| formula | space group | method | reflectance at a wavelength of 450 nm [%] | reflectance at a wavelength of 550 nm [%] | reflectance at a wavelength of 633 nm [%] | reflectance at a wavelength of 650 nm [%] |
|---|---|---|---|---|---|---|
| CeCd3 | Fm-3m | r2SCAN meta-GGA | 47 | 54 | 57 | 57 |